Simulation summary

Crystal	Symmetry	experiment	Method	Result
V4O5F7	No. 1	-	r²SCAN+U shifted to the HSE06 gap	long-wavelength refractive index 1.89; high-frequency relative permittivity 3.56; index of refraction at 589 nm 1.94; Δn(λ → ∞) 0.088; birefringence at a wavelength of 589 nm 0.090; constringence 20
CaCuGeO4·H2O	No. 14	-	r²SCAN+U	E_form -1.82 eV/atom
CsKLi4Sb2	No. 25	-	r²SCAN+rVV10	average Bader volume per Cs atom 43.6 Å³; average Bader volume per K atom 27.8 Å³; average Bader volume per Li atom 4.4 Å³; average Bader volume per Sb atom 73.7 Å³
Pd3AuAs8	No. 148	-	DFT (r2SCAN)	spectral position of the reflectivity minimum 490 nm; reflectance at the local minimum of the reflection spectrum 56 %
Ti5RhSb2	No. 140	-	DFT (r2SCAN)	abs(m_spin) on Ti (SOC) 0.48 Bohr magnetons
pentanickel tetraphosphide	No. 186	-	DFT (r2SCAN)	NN Ni–P separation 2.14 Å; distance between nearest phosphorus atoms 2.18 Å
C12H26N8O10Pt	No. 2	-	r²SCAN+rVV10	electron occupation of the 2p subshell per nitrogen atom 3.4; normalized first moment of the occupied N 2p projected density of states about the VBM -5.59 eV; electron occupation of the 1s subshell per hydrogen atom 0.6; normalized first moment of the occupied H 1s projected density of states about the VBM -5.78 eV
KZnBP2O8	No. 15	KZnBP2O8 (monoclinic): density 2.991 g/cm³ (single crystal, calculated from X-ray cell)	DFT (r2SCAN)	shear modulus of elasticity 22.7 GPa; modulus of elasticity 57.7 GPa; Poisson ratio (ν) 0.27; density ρ 2.99 g cm⁻³; modulus of hydrostatic compression 38.4 GPa; universal elastic anisotropy (AU) 1.4
CuAu6Zn5	No. 65	-	DFT (r2SCAN)	Fermi-level density of states g(EF) in the presence of SOC 0.24 per eV per atom
CaPtGe	No. 44	-	DFT (r2SCAN)	K0 95 GPa
Hf2TiN	No. 71	-	DFT (r2SCAN)	Fermi-level DOS projected onto Hf 5d orbitals (per eV per Hf atom) 0.46; Fermi-level DOS projected onto Ti 3d orbitals (per eV per Ti atom) 0.75; Fermi-level DOS projected onto N 2p orbitals (per eV per N atom) 0.038
NiCu4Au5	No. 123	-	DFT (r2SCAN)	Fermi-level DOS projected onto Ni 3d orbitals (per eV per Ni atom) 0.98; Fermi-level DOS projected onto Cu 3d orbitals (per eV per Cu atom) 0.096; Fermi-level DOS projected onto Au 5d orbitals (per eV per Au atom) 0.096
Ni3AuN	No. 221	-	DFT (r2SCAN)	real part of the dielectric constant at a wavelength of 633 nm 1.6; imaginary part of the dielectric function at 633 nm 9.4
Sc2Ni2Ga	Cmmm	-	DFT (r2SCAN)	real part of the dielectric constant at a wavelength of 633 nm -4.1; imaginary part of the dielectric function at 633 nm 16
HfTi	Cmcm	-	DFT (r2SCAN)	Drude plasma energy ħΩ_p 3.18 eV; rms band velocity at the Fermi level 2.97 ×10⁵ m/s; ρ·λ 15.3 ×10⁻¹⁶ Ω m²; ωp,min 3.08 eV; Drude plasma energy (maximum over directions) 3.25 eV; resistivity × MFP along the best axis 14.3 ×10⁻¹⁶ Ω m²
VMn3P4	Pm	-	DFT (r2SCAN)	Fermi-level DOS projected onto V 3d orbitals (per eV per V atom) 0.67; Fermi-level DOS projected onto Mn 3d orbitals (per eV per Mn atom) 0.61; Fermi-level DOS projected onto P 3p orbitals (per eV per P atom) 0.14